## Y5MgZn4 (001) surface in P4/mmm, top layer Y, then Zn
r2SCAN results
WF: 3.11 eV

## GaxAl1−xSb (x = 0.244) in F-43m, statistically disordered mixed crystal
HSE06 results
computed band gap in the presence of spin-orbit coupling: 1.45 eV
computed smallest valence-to-conduction band separation at the same k-point: 1.84 eV
computed bowing constant of the band gap: 0.04 eV

## SrIr2P2 in P3221, (10-11) surface, ending in half a plane of SrIr over P
r2SCAN results
direction-averaged surface stress (tensile positive): 0.4 N/m

## BaSi2O5 in C2/c, substitutional chlorine impurity at the oxygen site, site 8f at 0.23 0.01 0.91
DD-RSH-CAM results
trap level Et − Ev (−/+): 6.59 eV
trap depth Ec − Et (−/+): 2.54 eV

## K2AgAs3Se6 in P21/c, substitutional nitrogen impurity at the selenium site, site 4e at 0.22 0.09 0.92
DD-RSH-CAM results
trap level Et − Ev (0/+): 0.13 eV
trap depth Ec − Et (0/+): 2.44 eV
trap level Et − Ev (−/0): 0.85 eV
trap depth Ec − Et (−/0): 1.72 eV

## LaAgOTe in P4/nmm, Ag vacancy
r2SCAN with HSE06 band edges results
trap level Et − Ev (−/0): 0.03 eV
trap depth Ec − Et (−/0): 2.37 eV

## dolomite CaMg(CO3)2 (01-12) surface, top layer C, then O
r2SCAN results
perpendicular relaxation of the outermost carbon atoms away from the slab's central plane: -0.61 angstrom

## Ba2MnV2O8(OH) in P21/m, (10-1) surface, ending in BaO2 over 2 V
r2SCAN+U results
local magnetic moment of the topmost Mn atoms: 3.33 μ_B

## SrPtAuAl5 in Imm2, (103) surface, ending in Pt over 2 Al
r2SCAN results
WF: 4.00 eV

## Sc5SbSe5 (010) surface in C2/m, top layer Sc5SbSe5, then Sc5SbSe5
r2SCAN results
WF: 3.60 eV

## NbS4 (010) surface in C2/c, top layer S, then 2 S, from the bulk band edges
HSE06 results
valence band maximum below the vacuum level: 4.93 eV

## GaP, zinc–vacancy complex (Zn_Ga–V_Ga)
HSE06 results
remark: Zn_Ga–v_Ga(0) can rearrange into a lower defect; the host may rearrange around Zn_Ga–v_Ga(0); Zn_Ga–v_Ga can rearrange into a lower defect; shallow levels aren't counted
most positive stable net charge: 0 e

## BaLaAuTe3 in Cmcm, (001) surface, ending in half a plane of BaAuTe over Te
r2SCAN+rVV10 results
surface energy γ: 0.57 J/m^2

## 4H-SiC in P63mc, Be on Si's site next to Mg on Si's site
HSE06 results
remark: Be_Si–Mg_Si(-4) may not be converged
magnetic moment (q = -4): 0 μ_B

## YCrB4 (010) surface in Pbam, top layer 2 B, then Y
r2SCAN results
perpendicular relaxation of the outermost boron atoms away from the slab's central plane: -0.13 angstrom

## SrY2O4 in Pnma, oxygen-site vacancy, site 4c at 0.49 0.25 0.28
DD-RSH-CAM results
remark: further charges may be stable
zero-phonon line for hole capture in charge state +1: 3.94 eV
dFC (hole capture, initial charge state +1): 1.09 eV
mean phonon energy of the q → q + 1 hole-capture transition with q = +1: 49 meV
lower-bound Huang-Rhys factor for capture of a hole by the defect with charge +1: 22.2
classical nonradiative hole-trapping barrier (defect charge +1 before capture): 1.85 eV
luminescence band maximum for radiative capture of a hole by the defect with charge +1: 2.84 eV